Calculated properties

crystal  theory  remark  result
Mo(OH)(a) → MoO(a) + H(a) on the Si-terminated (110) face of Mo5Si3  harmonic transition-state theory on rev-vdW-DF2  this method missed its lab check on barriers; the barrier may be too low, as DFT didn't follow the whole path  log₁₀ of the forward rate constant kf (s⁻¹) at 200 °C 2.3; log₁₀ of the forward rate constant kf (s⁻¹) at 300 °C 4.1; log₁₀ of the forward rate constant kf (s⁻¹) at 400 °C 5.3; log10 of the reverse rate constant in s⁻¹ at 300 °C, per site at unit coverages 1.9
HCHO* → CH2* + O* on Rh(211)  harmonic transition-state theory on rev-vdW-DF2  this method missed its lab check on barriers  log₁₀ of the forward rate constant kf (s⁻¹) at 200 °C 3.0; log₁₀ of the forward rate constant kf (s⁻¹) at 300 °C 4.6; log₁₀ of the forward rate constant kf (s⁻¹) at 400 °C 5.8; log10 of the reverse rate constant in s⁻¹ at 300 °C, per site at unit coverages 1.7; common logarithm of the reaction probability per molecule striking the surface from the gas at 300 °C -0.2
AlH(CH3)2* dissociation into AlH(CH3)* and CH3* on the Al/Ni-terminated NiAl(110) surface  harmonic transition-state theory on r2SCAN+rVV10//rev-vdW-DF2  the same calculation in rev-vdW-DF2 missed its lab check on barriers  log₁₀ of the forward rate constant kf (s⁻¹) at 200 °C 8.8; log₁₀ of the forward rate constant kf (s⁻¹) at 300 °C 9.3; log₁₀ of the forward rate constant kf (s⁻¹) at 400 °C 9.7; log10 of the reverse rate constant in s⁻¹ at 300 °C, per site at unit coverages 10.8; common logarithm of the reaction probability per molecule striking the surface from the gas at 300 °C 0.0
CH3CO* → CH2CO* + H* on Ru(10-15)  harmonic transition-state theory on rev-vdW-DF2  this method missed its lab check on barriers  log₁₀ of the forward rate constant kf (s⁻¹) at 200 °C 9.5; log₁₀ of the forward rate constant kf (s⁻¹) at 300 °C 10.0; log₁₀ of the forward rate constant kf (s⁻¹) at 400 °C 10.4; log10 of the reverse rate constant in s⁻¹ at 300 °C, per site at unit coverages 7.2
cleavage of surface-bound AlF into adsorbed Al and F atoms on the Al-terminated (110) facet of Al3Ti  harmonic transition-state theory on optB88-vdW//rev-vdW-DF2  the same calculation in rev-vdW-DF2 missed its lab check on barriers  log₁₀ of the forward rate constant kf (s⁻¹) at 200 °C 5.2; log₁₀ of the forward rate constant kf (s⁻¹) at 300 °C 6.5; log₁₀ of the forward rate constant kf (s⁻¹) at 400 °C 7.4; log10 of the reverse rate constant in s⁻¹ at 300 °C, per site at unit coverages 9.7; common logarithm of the reaction probability per molecule striking the surface from the gas at 300 °C 0.0
dissociation of adsorbed CH3CHCHC into CH2CHCHC* and H* on Si-terminated C54 TiSi2(111)  harmonic transition-state theory on r2SCAN+rVV10//rev-vdW-DF2  the same calculation in rev-vdW-DF2 missed its lab check on barriers; the surface itself rearranges  log₁₀ of the forward rate constant kf (s⁻¹) at 200 °C 0.2; log₁₀ of the forward rate constant kf (s⁻¹) at 300 °C 2.4; log₁₀ of the forward rate constant kf (s⁻¹) at 400 °C 4.0; log10 of the reverse rate constant in s⁻¹ at 300 °C, per site at unit coverages 3.6
reaction Sc(cyclo[CCHCHCHCH])Cp2* → ScCp2* + cyclo[CCHCHCHCH]* on Al/Sc-terminated Al3Sc(111)  harmonic transition-state theory on optB88-vdW//rev-vdW-DF2  the same calculation in rev-vdW-DF2 missed its lab check on barriers; the surface itself rearranges  log₁₀ of the forward rate constant kf (s⁻¹) at 200 °C 4.5; log₁₀ of the forward rate constant kf (s⁻¹) at 300 °C 5.8; log₁₀ of the forward rate constant kf (s⁻¹) at 400 °C 6.8; log10 of the reverse rate constant in s⁻¹ at 300 °C, per site at unit coverages 8.0
SiCl2F(a) → SiCl2(a) + F(a) on the Si-terminated (10-12) face of TaSi2  harmonic transition-state theory on r2SCAN+rVV10//rev-vdW-DF2  the same calculation in rev-vdW-DF2 missed its lab check on barriers; the saddle has no imaginary mode on a rigid slab  log₁₀ of the forward rate constant kf (s⁻¹) at 200 °C 10.0; log₁₀ of the forward rate constant kf (s⁻¹) at 300 °C 10.5; log₁₀ of the forward rate constant kf (s⁻¹) at 400 °C 10.8
CH3CH(ads) → CH3(ads) + CH(ads) on Cu(111)  harmonic transition-state theory on r2SCAN+rVV10//rev-vdW-DF2  the same calculation in rev-vdW-DF2 missed its lab check on barriers  log₁₀ of the forward rate constant kf (s⁻¹) at 200 °C -1.1; log₁₀ of the forward rate constant kf (s⁻¹) at 300 °C 1.3; log₁₀ of the forward rate constant kf (s⁻¹) at 400 °C 3.0; log10 of the reverse rate constant in s⁻¹ at 300 °C, per site at unit coverages 6.2
SiH3F* → SiH2F* + H* on Mo(111)  harmonic transition-state theory on RPBE//rev-vdW-DF2  it probably has a faster way to split  log₁₀ of the forward rate constant kf (s⁻¹) at 200 °C 12.6; log₁₀ of the forward rate constant kf (s⁻¹) at 300 °C 12.6; log₁₀ of the forward rate constant kf (s⁻¹) at 400 °C 12.7; log10 of the reverse rate constant in s⁻¹ at 300 °C, per site at unit coverages 0.6; common logarithm of the reaction probability per molecule striking the surface from the gas at 300 °C 0.0
CH3CHCH2(a) → CH2CHCH2(a) + H(a) on the Si-terminated (111) face of CoSi2  harmonic transition-state theory on optB88-vdW//rev-vdW-DF2  the same calculation in rev-vdW-DF2 missed its lab check on barriers  log₁₀ of the forward rate constant kf (s⁻¹) at 200 °C 8.4; log₁₀ of the forward rate constant kf (s⁻¹) at 300 °C 9.3; log₁₀ of the forward rate constant kf (s⁻¹) at 400 °C 10.0; log10 of the reverse rate constant in s⁻¹ at 300 °C, per site at unit coverages 8.4; common logarithm of the reaction probability per molecule striking the surface from the gas at 300 °C -4.1
reaction AlH(N(CH3)2)2* → Al(N(CH3)2)2* + H* on Al/Co-terminated CoAl(110)  harmonic transition-state theory on rev-vdW-DF2  this method missed its lab check on barriers  log₁₀ of the forward rate constant kf (s⁻¹) at 200 °C 13.0; log₁₀ of the forward rate constant kf (s⁻¹) at 300 °C 13.1; log₁₀ of the forward rate constant kf (s⁻¹) at 400 °C 13.1; log10 of the reverse rate constant in s⁻¹ at 300 °C, per site at unit coverages 12.6; common logarithm of the reaction probability per molecule striking the surface from the gas at 300 °C 0.0